crystal & space group & method & lowest ω_opt(Γ) (< 0 if imaginary) [cm^-1] \\
\hline
CoCu2 & Fm-3m & PET-OMat-S (machine-learned potential) & 169.1 \\